At the rev-vdW-DF2 level, the band of the C-O stretch of O bonded to C and two W (the lower in wavenumber of 2 such; one mode per cell) at the reacting site after the step Mo(CO)6 → Mo(CO)5* + CO* on clean W(110) (1.1 nm² per periodic cell) (remark: the product may have lower forms) shows a ⟨d⟩ of the stretching bonds of 1.403 angstrom. According to rev-vdW-DF2, the band of the Ga-O stretch of OH bonded to Ga (the higher in wavenumber of 2 such; one mode per cell) at the reacting site before the step O-H* + O-AlMe2* → (O)2AlMe* + CH4 (earlier: AlMe3 monomer binds at O-H and loses Me as CH4) on amorphous InGaZnO4 with 6.9 OH per nm² (1.2 nm² cell) (remark: one small patch, and a learned potential made the glass) has a ⟨d⟩ of the stretching bonds of 1.804 angstrom. According to rev-vdW-DF2, the band of the O-H stretch of hydrogen-bonded OH bonded to Si (one mode per cell) at the reacting site before the step O-HfCl3* + MeNH2 → O-HfCl2(NHMe)* + HCl (earlier: HfCl4 binds at O-H and loses Cl as HCl) on (101) surface of α-cristobalite SiO2 with 4.9 Q³ silanols/nm² (1.6 nm² per periodic cell) has a ⟨d⟩ of the stretching bonds of 0.981 angstrom. According to r2SCAN+rVV10, the band of the Hf-N stretch of N bonded to two C and Hf (mixed with the rock of CH3 bonded to C; 2 modes per cell) at the reacting site after the step Si-H* + Hf(NEtMe)4 → Si-Hf(NEtMe)3* + HNEtMe on H-terminated Si0.5Ge0.5(100)-(2×1) (one H per dimer atom) (1.2 nm² per periodic cell) (remark: one random arrangement of the alloy; the product may have lower forms) has a ⟨d⟩ of the stretching bonds of 2.006 angstrom, a Cartesian interatomic force constant along the bond of 20.2 eV/Å² and a relative weight of the specified vibration in the band of 31 %. At the r2SCAN+rVV10 level, the band of the antisymmetric Mo-Cl stretch of Cl bonded to Cu and Mo (one mode per cell) at the reacting site after the step MoO2Cl2 → MoOCl2* + O* on clean Cu(111) (0.9 nm² per periodic cell) (remark: the product may have lower forms) shows a ⟨d⟩ of the stretching bonds of 2.316 angstrom and a Cartesian interatomic force constant along the bond of 10.3 eV/Å². At the rev-vdW-DF2 level, the band of the Hf-N stretch of N bonded to two C and Hf (mixed with the rock of CH3 bonded to N; symmetric N-C stretch of CH3 bonded to N; one mode per cell) at the reacting site after the step Hf(NMe2)4 → Hf(NMe2)3* + NMe2* on bare Ge(100), with buckled dimers (p(2×2)) (1.3 nm² cell) (remark: the product may have lower forms) shows a ⟨d⟩ of the stretching bonds of 2.007 angstrom. According to r2SCAN+rVV10, the band of the antisymmetric Hf-O stretch of O bonded to four Hf (mixed with the Hf-O stretch of OH bonded to two Hf; one mode per cell) at the reacting site after the step O-HfCl3* + H2O → O-HfCl2(OH)* + HCl (earlier: HfCl4 binds at O-H and loses Cl as HCl) on OH-covered monoclinic HfO2(-111) (2.3 terminal OH nm⁻², 2.3 bridging OH nm⁻²) (1.3 nm² per periodic cell) (remark: the product may have lower forms) has a ⟨d⟩ of the stretching bonds of 2.239 angstrom and a Cartesian interatomic force constant along the bond of 1.1 eV/Å². According to GGA-PBEsol, the band of the W-F stretch of F bonded to W (one mode per cell) at the reacting site before the step WF4* → WF3* + F* (earlier: WF6 dissociates at its bond to F, then the fragment gives F to the face) on clean Mo(110) (1.1 nm² per periodic cell) has a ⟨d⟩ of the stretching bonds of 1.859 angstrom. At the GGA-PBEsol level, the band of the antisymmetric C-H stretch of CH2 bonded to C and Ir (one mode per cell) at the reacting site after the step ZnEt2 → ZnEt* + Et* on clean Ir(111) (1.0 nm² per periodic cell) (remark: the product may have lower forms) shows a ⟨d⟩ of the stretching bonds of 1.105 angstrom. According to rev-vdW-DF2, the band of the antisymmetric Al-O stretch of O bonded to three Al and Mo (2 modes per cell) at the reacting site after the step MoCl5 → MoCl4* + Cl* on pristine α-Al2O3(0001) (1.4 nm² per periodic cell) (remark: the product may have lower forms) has a ⟨d⟩ of the stretching bonds of 1.847 angstrom. At the GGA-PBEsol level, the band of the antisymmetric N-C stretch of CH3 bonded to N (mixed with the rock of CH3 bonded to N; one mode per cell) at the reacting site before the step SiMe3* → SiMe2* + Me* (earlier: SiMe3(NMe2) dissociates at its bond to NMe2) on bare Ru(0001) (1.0 nm² cell) shows a ⟨d⟩ of the stretching bonds of 1.456 angstrom. According to GGA-PBEsol, the band of the symmetric As-H stretch of AsH2 bonded to Si (one mode per cell) at the reacting site after the step AsH3(g) → AsH2* + H* (at the two atoms of one dimer (bare Si and bare Si)) on clean 2×1-reconstructed Si0.75Ge0.25(001) surface (2.4 nm² per periodic cell) (remark: the product may have lower forms) has a ⟨d⟩ of the stretching bonds of 1.538 angstrom. According to GGA-PBEsol, the band of the Ga-N stretch of N bonded to three Ga and Hf (mixed with the antisymmetric Hf-N stretch of N bonded to three Ga and Hf; symmetric Ga-N stretch of N bonded to three Ga and Hf; the lower in wavenumber of 2 such; one mode per cell) at the reacting site after the step HfCl4 → HfCl3* + Cl* on bare (10-10) surface of GaN (1.0 nm² per periodic cell) (remark: the product may have lower forms) has a ⟨d⟩ of the stretching bonds of 2.011 angstrom. At the rev-vdW-DF2 level, the band of the Si-N stretch of NH2 bonded to Si (mixed with the Si-N stretch of NH2 bonded to Hf and Si; 2 modes per cell) at the reacting site before the step N-HfCl2(NH2)* + NH3 → N-HfCl(NH2)2* + HCl (earlier: HfCl4 binds at N-H and loses Cl as HCl, then NH3 replaces the grafted group's Cl with NH2, releasing HCl) on NH2/NH-terminated β-Si3N4(0001) (6.0 NH2 nm⁻², 6.0 NH nm⁻²) (1.5 nm² per periodic cell) shows a ⟨d⟩ of the stretching bonds of 1.751 angstrom. At the r2SCAN+rVV10 level, the band of the Si-Si stretch of SiH3 bonded to Si (mixed with the motion of the slab's own bonds; one mode per cell) at the reacting site after the step SiH3CH3(g) → SiH3* + CH3* (at the two atoms of one dimer (bare Si and bare Si)) on Si(001)-2×1 with all other surface sites capped by H (2.4 nm² per periodic cell) (remark: the product may have lower forms) shows a ⟨d⟩ of the stretching bonds of 2.334 angstrom, a Cartesian interatomic force constant along the bond of 9.1 eV/Å² and a relative weight of the specified vibration in the band of 75 %. According to rev-vdW-DF2, the band of the Zn-S stretch of SH bonded to Hf and Zn (mixed with the antisymmetric Hf-Cl stretch of Cl bonded to Hf; 2 modes per cell) at the reacting site after the step S-H* + HfCl4 → S-HfCl3* + HCl on zinc-blende ZnS(110), with one H2S for each top Zn, a third of them split into SH and H (1.2 nm² cell) (remark: the product may have lower forms) has a ⟨d⟩ of the stretching bonds of 2.324 angstrom. At the r2SCAN+rVV10 level, the band of the antisymmetric Si-C stretch of CH3 bonded to Si (mixed with the rock of CH3 bonded to Si; 2 modes per cell) at the reacting site after the step O-H* + SiMe3(NMe2) → O-SiMe3* + HNMe2 on hydroxylated monoclinic ZrO2(-111), with 4.5 bridging OH per nm² (1.3 nm² cell) (remark: the product may have lower forms) shows a ⟨d⟩ of the stretching bonds of 1.867 angstrom, a Cartesian interatomic force constant along the bond of 14.6 eV/Å² and a relative weight of the specified vibration in the band of 53 %.